DFT results

formula  symmetry  theory  energy of mixing ΔE_mix (reference states: CdZnTe2 and HgZnTe2, both in space group P3m1) [meV per atom]
Zn3HgCd2Te6  P31m  B1WC  0.485